Simulation summary

Calculations on polar Pca2₁ ZrO₂ with anion-site N at 3.12% and charge-compensating O vacancies at 1.56% of the O sites (lattice-matched to the (001) plane of the polar phase at -2% biaxial strain, in its own lowest-energy orientation, Zr₃₂O₆₁N₂ supercell) with r²SCAN+rVV10 yield a volume/cation of 33.88 Å³ and a half the trace of the in-plane stress tensor (tensile positive) of -1.5 GPa.
Calculations on rock-salt AlN co-doped with 25 at.% Be and 25 at.% Sn (cation basis) (zero pressure, one Al₂₄Be₁₂Sn₁₂N₄₈ SQS) with r²SCAN+rVV10 yield a volume/cation of 18.70 Å³.
Calculations on wurtzite AlN with Mg on 25% of the cation sites and Hf on 25% of the cation sites, with the dopants filling adjacent basal planes in turn (stress-free, Al24Mg12Hf12N48 cell, lowest unconstrained path found for polarization reversal in 48 formula units) with r²SCAN+rVV10 yield a V‡ per cation site of 23.48 Å³, a transition-state c/a ratio of 1.368 and a theoretical E_gap (at the transition state) of 2.83 eV.
Calculations on monoclinic (P21/c) HfO2 with Mg on 6.25% of the cation sites and compensating vacancies on 3.12% of the O sites (clamped to the polar phase's (001) plane at -2% biaxial strain, in its own lowest orientation, one quasi-random Hf30Mg2O62 cell) with r²SCAN+rVV10 yield a volume/cation of 33.22 Å³ and a half the trace of the in-plane stress tensor (tensile positive) of -9.4 GPa.
Calculations on non-polar orthorhombic (Pbcn) HfO2 with Sc on 6.25% of the cation sites and compensating vacancies on 1.56% of the O sites (clamped to the polar phase's (001) plane at -2% biaxial strain, in its own lowest orientation, one quasi-random Hf30Sc2O63 cell) with r²SCAN+rVV10 yield a volume/cation of 35.84 Å³ and a half the trace of the in-plane stress tensor (tensile positive) of -3.3 GPa.
With r²SCAN+rVV10, we obtain for ZrO₂:Sr (Pca2₁, 6.25% cation-site substitution, 3.12% of O sites vacant for charge balance) (epitaxially strained to the (111) plane of the polar phase at 0% biaxial strain, in its own lowest-energy orientation, single Zr₃₀Sr₂O₆₂ SQS) a volume/cation of 34.42 Å³ and a half the trace of the in-plane stress tensor (tensile positive) of 0.0 GPa.
Calculations on wurtzite-type GaN with lithium substituted on 12.5% and silicon on 25% of the cation sites (0 GPa, one Ga₃₀Si₁₂Li₆N₄₈ quasirandom supercell, lowest of the unconstrained ferroelectric switching paths found, 48 formula units) with r²SCAN+rVV10 yield a V‡ per cation site of 21.78 Å³, a transition-state c/a ratio of 1.651 and a theoretical E_gap (at the transition state) of 1.45 eV.
Calculations on wurtzite-type AlN with indium substituted on 8.33% and gadolinium on 8.33% of the cation sites (stress-free, one Al₄₀In₄Gd₄N₄₈ SQS, homogeneous ferroelectric reversal along the path through the layered-hexagonal nonpolar reference) with r²SCAN+rVV10 (remark: 4f levels left out) yield a V‡ per cation site of 21.61 Å³, a transition-state c/a ratio of 1.289 and a theoretical E_gap (at the transition state) of 2.78 eV.
Calculations on (Zn, Ti) co-doped layered hexagonal AlN with 16.7% Zn and 16.7% Ti on the cation sites, layers held flat (epitaxial constraint: wurtzite-phase (0001), biaxial strain 0%, single quasirandom configuration, Al₃₂Zn₈Ti₈N₄₈) with r²SCAN+rVV10 yield a volume/cation of 19.55 Å³, a c/a axial ratio of 1.426 and a half the trace of the in-plane stress tensor (tensile positive) of -28.7 GPa.
Calculations on rock-salt AlN co-doped with 8.33 at.% Sr and 8.33 at.% Ge (cation basis) (zero pressure, one Al₄₀Sr₄Ge₄N₄₈ SQS) with r²SCAN+rVV10 yield a volume/cation of 18.25 Å³.
Calculations on zinc blende Al0.75Sc0.25N with As on 8.33% of the anion sites (stress-free, one quasi-random Al36Sc12N44As4 cell) with r²SCAN+rVV10 yield a volume/cation of 23.99 Å³.
With r²SCAN+rVV10, we obtain for polar orthorhombic (Pca21) Hf0.5Zr0.5O2 with Sn on 6.25% of the cation sites ((111) film at +2% biaxial strain, one quasi-random Hf15Zr15Sn2O64 cell, lowest unconstrained path found for polarization reversal in 32 formula units) a V‡ per cation site of 34.05 Å³ and a theoretical E_gap (at the transition state) of 4.54 eV.
Calculations on ZrO₂:Ga (Pca2₁, 6.25% cation-site substitution, 1.56% of O sites vacant for charge balance) (epitaxially strained to the (111) plane of the polar phase at +3% biaxial strain, in its own lowest-energy orientation, single Zr₃₀Ga₂O₆₃ SQS) with r²SCAN+rVV10 (remark: the best-oriented polar phase is strongly distorted) yield a volume/cation of 34.66 Å³ and a half the trace of the in-plane stress tensor (tensile positive) of 5.0 GPa.
With r²SCAN+rVV10, we obtain for (Mg, Si) co-doped layered hexagonal AlN with 8.33% Mg and 8.33% Si on the cation sites, layers held flat (epitaxial constraint: wurtzite-phase (0001), biaxial strain -3%, single quasirandom configuration, Al₄₀Mg₄Si₄N₄₈) a volume/cation of 18.48 Å³, a c/a axial ratio of 1.555 and a half the trace of the in-plane stress tensor (tensile positive) of -52.8 GPa.
With r²SCAN+rVV10, we obtain for polar orthorhombic (Pca21) ZrO2 with Se on 1.56% of the anion sites (stress-free, Zr32O63Se cell, uniform polarization reversal with the polar and spacer layers swapping roles) a V‡ per cation site of 34.73 Å³ and a theoretical E_gap (at the transition state) of 3.56 eV.
Calculations on antipolar orthorhombic (Pbca) ZrO2 (clamped to the polar phase's (101) plane at 0% biaxial strain, in its own lowest orientation) with r²SCAN+rVV10 yield a volume/cation of 33.77 Å³ and a half the trace of the in-plane stress tensor (tensile positive) of 1.2 GPa.
Calculations on wurtzite-type AlN with calcium substituted on 8.33% and titanium on 8.33% of the cation sites ((0001)-oriented film at -2% epitaxial strain, biaxial, one Al₄₀Ca₄Ti₄N₄₈ special quasirandom structure, uniform switching through the hexagonal layered (h-BN-type) phase) with r²SCAN+rVV10 yield a V‡ per cation site of 19.31 Å³, a transition-state c/a ratio of 1.474 and a theoretical E_gap (at the transition state) of 1.41 eV.
Calculations on wurtzite AlN with Mg on 37.5% of the cation sites and Mo on 12.5% of the cation sites (stress-free, one quasi-random Al24Mg18Mo6N48 cell, lowest unconstrained path found for polarization reversal in 48 formula units) with r²SCAN+rVV10 (remark: an electronic state is unsure; the saddle is unconfirmed) yield a V‡ per cation site of 22.42 Å³ and a transition-state c/a ratio of 1.406.
With r²SCAN+rVV10, we obtain for tetragonal ZrO₂ in P42/nmc with Y at 3.12% and Gd at 3.12% of the cation sites and O vacancies at 1.56% of the O sites for charge neutrality (zero pressure, one Zr₃₀YGdO₆₃ SQS) a volume/cation of 33.75 Å³.
With r²SCAN+rVV10, we obtain for polar orthorhombic (Pca21) ZrO2 with Sc on 6.25% of the cation sites and W on 3.12% of the cation sites (stress-free, one quasi-random Zr29Sc2WO64 cell, uniform polarization reversal with the polar and spacer layers swapping roles) (remark: the band's highest image may be no saddle; another path to the same state is lower) a V‡ per cation site of 36.64 Å³ and a theoretical E_gap (at the transition state) of 3.53 eV.
Calculations on (Mg, Hf) co-doped layered hexagonal Al₀.₇₅Sc₀.₂₅N with 2.08% Mg and 2.08% Hf on the cation sites, layers held flat (zero pressure, one Al₃₄Sc₁₂HfMgN₄₈ SQS) with r²SCAN+rVV10 yield a volume/cation of 21.47 Å³ and a c/a axial ratio of 1.254.
Calculations on the polar Pca2₁ phase of ZrO₂ with 6.25 cat.% La and 6.25 cat.% Nb (ε = +2% (biaxial), (001) film, Zr₂₈La₂Nb₂O₆₄ SQS supercell, uniform P reversal, oxygen moving across the cation planes via a Pbcm structure) with r²SCAN+rVV10 yield a V‡ per cation site of 34.37 Å³ and a theoretical E_gap (at the transition state) of 3.34 eV.
Calculations on ZrO₂ in the tetragonal P42/nmc structure with K replacing 6.25% of the cations, charge-balanced by vacancies on 4.69% of the O sites (zero pressure, one Zr₃₀K₂O₆₁ SQS) with r²SCAN+rVV10 (remark: the tetragonal cell is distorted, and is tetragonal only on average; nearer to cubic than to tetragonal) yield a volume/cation of 33.98 Å³.
With r²SCAN+rVV10, we obtain for orthorhombic antipolar HfO₂ (space group No. 61, Pbca) containing beryllium on 3.12% of its cation sites and charge-balancing oxygen vacancies on 1.56% of its O sites (epitaxially strained to the (001) plane of the polar phase at 0% biaxial strain, in its own lowest-energy orientation, single Hf₃₁BeO₆₃ SQS) a volume/cation of 32.91 Å³ and a half the trace of the in-plane stress tensor (tensile positive) of 0.7 GPa.